Computed values

r²SCAN gives hexagonal BaAuP (P6̄m2, no. 187) a density of 7.857 g/cm3, a ⟨dNN⟩ of 2.839 Å, a cell length a of 4.417 Å, a lattice parameter c of 13.71 Å and an avg. NN distance at the Ba site (12 neighbors) of 3.424 Å. LDA gives Cu4CdHgCl8 (Amm2) a V/N of 20.7 Å3/atom. LDA gives a nanosheet of ScSb₃Se₄Te₂ (+2% uniaxial strain in its plane, at right angles to a shortest lattice vector) a harmonic average of the effective mass of holes over crystal directions of 0.606 m_e. PET-OMat-S (machine-learned potential) gives monoclinic Cd₃S₂Te (Cm, no. 8) a V/N of 29.3 Å3/atom. r²SCAN predicts that orthorhombic Fe₂Au₅Si (Pbam, no. 55) (remark: not the ground state) has a magnetic moment of 0.81 μ_B/atom. optPBE-vdW gives Hf3PN (Cmcm) a formation energy of -1.38 eV/atom. PBEsol predicts that monoclinic MnFe₄ (C2/m, no. 12) (+1.2% biaxial strain in the (001) plane) has a calculated band-gap energy of 0.00 eV. PET-OMat-S (machine-learned potential) predicts that tetragonal MgSnBi₂ (P4/mmm, no. 123) has a V/N of 28.6 Å3/atom.